{"compound": "TbNiGe2", "space_group": "Cmcm", "method": "r²SCAN", "density ρ [g cm⁻³]": 8.56, "energy above the convex hull of competing phases [meV per atom]": -19, "electronic DOS g(E_F) [per eV per atom]": 0.39}
{"compound": "Zr4Sb3", "space_group": "I-43d", "method": "r²SCAN", "density ρ [g cm⁻³]": 7.52, "energy above the convex hull of competing phases [meV per atom]": 41, "cohesion energy [eV per atom]": 5.13, "electronic DOS g(E_F) [per eV per atom]": 0.72}